| compound | case | method | remark | common logarithm of the fraction of sites occupied by the intact molecule at equilibrium at 250 °C, disregarding reactions |
|---|---|---|---|---|
| amorphous HfO2 with 6.7×10¹⁴ OH/cm² | trimethylgallium adsorbed on a full inhibitor layer of aniline (bound by aniline + OH* → C6H6N* + H2O; 4.2 per nm²), less one molecule per cell,, 1.19 nm² supercell, gas pressure 10 Pa | transition-state theory on ωB97M-V//r2SCAN+rVV10 | not checked against measurements; one patch of a glass that a learned potential made; with estimated vibrations | -5.4 |